Computed values

ScCoGa3 in Pnma, no. 62, start: r²SCAN
functional: G0W0 from r²SCAN
τ_e at 2 eV (G₀W₀): 5.9 fs
λ_IMFP of electrons at an energy of 2 eV (G0W0): 1.01 nm
hot-hole lifetime at 2 eV (G0W0): 3.4 fs
hole IMFP at 2 eV (G0W0): 0.4 nm
λ_IMFP of electrons at an energy of 5 eV (G0W0): 0.6 nm

Y4AsSe3 in I4/mmm, no. 139
functional: G0W0 from r²SCAN
τ_e at 2 eV (G₀W₀): 4.5 fs
λ_IMFP of electrons at an energy of 2 eV (G0W0): 2.4 nm
λ_IMFP of electrons at an energy of 5 eV (G0W0): 0.8 nm
hot-hole lifetime at 2 eV (G0W0): 4.1 fs

RuZn in P-6m2, no. 187
functional: G0W0 from r²SCAN
τ_e at 2 eV (G₀W₀): 5.3 fs
λ_IMFP of electrons at an energy of 2 eV (G0W0): 3.7 nm
λ_IMFP of electrons at an energy of 5 eV (G0W0): 1.9 nm
hot-hole lifetime at 2 eV (G0W0): 4.0 fs
hole IMFP at 2 eV (G0W0): 1.7 nm

CrB-type vanadium monoboride
functional: G0W0 from r²SCAN
τ_e at 2 eV (G₀W₀): 8.3 fs
λ_IMFP of electrons at an energy of 2 eV (G0W0): 2.12 nm
λ_IMFP of electrons at an energy of 5 eV (G0W0): 0.5 nm
hot-hole lifetime at 2 eV (G0W0): 10.2 fs
hole IMFP at 2 eV (G0W0): 2.5 nm

BaRuB in P4/nmm
functional: G0W0 from r²SCAN
τ_e at 2 eV (G₀W₀): 3.0 fs
λ_IMFP of electrons at an energy of 2 eV (G0W0): 1.05 nm
λ_IMFP of electrons at an energy of 5 eV (G0W0): 0.4 nm
hot-hole lifetime at 2 eV (G0W0): 2.9 fs
hole IMFP at 2 eV (G0W0): 0.9 nm

Pt2AuZn4 in R-3m, start: r²SCAN
functional: G0W0 from r²SCAN
τ_e at 2 eV (G₀W₀): 13.0 fs
λ_IMFP of electrons at an energy of 2 eV (G0W0): 14.9 nm
hot-hole lifetime at 2 eV (G0W0): 13.6 fs
hole IMFP at 2 eV (G0W0): 4.7 nm
λ_IMFP of electrons at an energy of 5 eV (G0W0): 3.0 nm

HfGe in Pnma, no. 62
functional: G0W0 from r²SCAN
τ_e at 2 eV (G₀W₀): 12.4 fs
λ_IMFP of electrons at an energy of 2 eV (G0W0): 6.3 nm
λ_IMFP of electrons at an energy of 5 eV (G0W0): 0.8 nm
hot-hole lifetime at 2 eV (G0W0): 12.0 fs
hole IMFP at 2 eV (G0W0): 4.3 nm

AuGaSn in P4/nmm, no. 129
functional: G0W0 from r²SCAN
τ_e at 2 eV (G₀W₀): 12.9 fs
λ_IMFP of electrons at an energy of 2 eV (G0W0): 13.7 nm
λ_IMFP of electrons at an energy of 5 eV (G0W0): 2.78 nm
hot-hole lifetime at 2 eV (G0W0): 11.2 fs
hole IMFP at 2 eV (G0W0): 8.8 nm